Simulation summary

Cd-doped GaN (P63mc, 6.25% of Ga sites substituted, 2.7×10²¹ cm⁻³), periodic array of neutral dopants, at the undoped r2SCAN lattice, site symmetry 3m
functional: r2SCAN meta-GGA
remark: not checked against measurements
mean nearest-neighbor distance of Cd: 2.140 Å
shortest nearest-neighbor distance of Cd: 2.124 Å
longest nearest-neighbor distance of Cd: 2.145 Å
displacement of Cd from the lattice site: 0.07 Å
magnetic moment per dopant: 0.99 μB
mean nearest-neighbor distance of the replaced atom in the undoped host: 1.948 Å

F-43m InP host with cadmium incorporated at 3.7% of the indium lattice positions (7.3×10²⁰ cm⁻³), periodic array of neutral dopants, at the undoped r2SCAN+rVV10 lattice, site symmetry -43m
functional: r2SCAN meta-GGA
remark: not checked against measurements
mean nearest-neighbor distance of Cd: 2.543 Å
displacement of Cd from the lattice site: 0.00 Å
mean nearest-neighbor distance of the replaced atom in the undoped host: 2.549 Å